Computed values

formula	space group	system	functional	remark	result
diamond cubic Si	Fd-3m	S on Si's site next to interstitial N, charge 0, spin 1/2, about Cs symmetry, nucleus: N with 3 Si at 1.71 to 1.77 Å, part of the defect, 5.34 Å from the atom with the most spin	r2SCAN on HSE06 geometries	the cell is far too small for this state	quadrupole coupling eQVzz/h of ¹⁴N -1.66 MHz; net spin on the atom (in its Voronoi cell) 0.004 electrons
neutral Si–N hydrolysis of Si(NH2)3-NH2 (Si3N4 cluster model) in water	-	no further explicit waters, etchant at 1 mol/L, associative path	DLPNO-CCSD(T)/CBS//B3LYP-D4 plus ωB97M-V/SMD solvation	this method missed its lab check; ωB97M-V's Si-N barriers are far below those from measured etch rates	Gibbs energy barrier at 25 °C (largest rise from the reactants or any minimum reached first) 103.4 kJ/mol; log10 of the Eyring rate per bond in s⁻¹ (25 °C, in pure water) -5.3